Simulation summary

When a defect pair of Pt on a lattice site and S on a lattice site in diamond cubic Si (Fd-3m) (charge +1, spin 1/2, about C1 symmetry, nucleus: Si with 4 Si at 2.35 to 2.36 Å, 5.94 Å from the atom with the most spin) is calculated with HSE06 (remark: the isotropic part lacks core polarization), the isotropic hyperfine interaction with the ²⁹Si nucleus is -26.5 MHz and the anisotropic part b of the silicon-29 hyperfine interaction (where A∥ = a + 2b) is -4.35 MHz.
We ran r2SCAN on HSE06 geometries on a defect pair of a N atom occupying a C lattice site and a Ti atom occupying a Si lattice site in 4H-CSi (4H polytype, charge 0, spin 1/2, on the hexagonal site of C and the quasi-cubic site of Si, about Cs symmetry, nucleus: Si with 1 N at 1.83 Å and 3 C at 1.86 to 1.89 Å, 3.0 Å from the atom with the most spin) (remark: the isotropic part lacks core polarization) and found that its isotropic hyperfine interaction with the ²⁹Si nucleus is -26.0 MHz and its anisotropic part b of the silicon-29 hyperfine interaction (where A∥ = a + 2b) is -0.45 MHz.
We ran DD-PBE0 on HSE06 geometries on a Cd atom occupying a Si lattice site in β-N4Si3 (charge -1, spin 1/2, about Cs symmetry, nucleus: Si with 4 N at 1.72 to 1.73 Å, 1.73 Å from the atom with the most spin, the lower in isotropic coupling's size of 2 such) (remark: the isotropic part lacks core polarization) and found that its isotropic hyperfine interaction with the ²⁹Si nucleus is 27.9 MHz and its anisotropic part b of the silicon-29 hyperfine interaction (where A∥ = a + 2b) is 0.51 MHz.